First-principles data

* monoclinic Pt$_6$SiGe$_3$ (C2/m): r²SCAN cell volume per atom 15.8 Å³/atom